the RPA on the spins' coupling (on r2SCAN+U's orbitals) predicts that cesium nickel iron oxide (Cs2NiFeO4) in P-1, triclinic has a lead of parallel spins by the RPA of -369 meV per magnetic atom. the RPA on the spins' coupling (on r2SCAN+U's orbitals) gives KMn2AsTe in I4mm, tetragonal a lead of parallel spins by the RPA of -306 meV per magnetic atom and a coupling across one anion by the RPA of -76.4 meV. the RPA on the spins' coupling (on r2SCAN+U's orbitals) predicts that LiCoAsO4 in Pnma, orthorhombic has a lead of parallel spins by the RPA of -10 meV per magnetic atom and a coupling across one anion by the RPA of -2.4 meV. the RPA on the spins' coupling (on r2SCAN+U's orbitals) gives lutetium manganese vanadium oxide (Lu2MnVO6) in P21/c, monoclinic (remark: too small to rank the orders) a lead of parallel spins by the RPA of 0.0 meV per magnetic atom. the RPA on the spins' coupling (on r2SCAN+U's orbitals) gives Fe2O3·2H2O in C2 a lead of parallel spins by the RPA of -289 meV per magnetic atom and a coupling across one anion by the RPA of -96.4 meV. the RPA on the spins' coupling (on r2SCAN+U's orbitals) predicts that cesium iron oxide (CsFeO2) in P212121, orthorhombic has a lead of parallel spins by the RPA of -356 meV per magnetic atom. the RPA on the spins' coupling (on r2SCAN+U's orbitals) predicts that Pb2MnSi2O7Br in P4bm, tetragonal has a lead of parallel spins by the RPA of -44 meV per magnetic atom. the RPA on the spins' coupling (on r2SCAN+U's orbitals) predicts that wurtzite MnSe has a lead of parallel spins by the RPA of -57 meV per magnetic atom and a coupling across one anion by the RPA of -7.2 meV. the RPA on the spins' coupling (on r2SCAN+U's orbitals) gives nickel chromium oxide (NiCr2O4) in Imma, orthorhombic a lead of parallel spins by the RPA of -49 meV per magnetic atom. the RPA on the spins' coupling (on r2SCAN+U's orbitals) gives iron indium aluminum oxide (FeIn2AlO6) in Pmmn, orthorhombic a lead of parallel spins by the RPA of -87 meV per magnetic atom and a coupling across one anion by the RPA of -43.7 meV. the RPA on the spins' coupling (on r2SCAN+U's orbitals) predicts that Fe12O15(OH)6·H2O in C2, monoclinic has a lead of parallel spins by the RPA of -208 meV per magnetic atom. the RPA on the spins' coupling (on r2SCAN+U's orbitals) gives barium strontium technetium oxide (BaSrTc2O6) in I4/mmm, tetragonal a lead of parallel spins by the RPA of -413 meV per magnetic atom and a coupling across one anion by the RPA of -68.8 meV. the RPA on the spins' coupling (on r2SCAN+U's orbitals) gives potassium iron oxide (KFeO2) in Cc, monoclinic a lead of parallel spins by the RPA of -318 meV per magnetic atom. the RPA on the spins' coupling (on r2SCAN+U's orbitals) gives chromium ruthenium oxide (Cr2Ru2O11) in R32, rhombohedral a lead of parallel spins by the RPA of -380 meV per magnetic atom and a coupling across one anion by the RPA of -126.8 meV. the RPA on the spins' coupling (on r2SCAN+U's orbitals) gives potassium copper nickel fluoride (KCuNiF6) in F-43m, cubic a lead of parallel spins by the RPA of -254 meV per magnetic atom and a coupling across one anion by the RPA of -42.3 meV.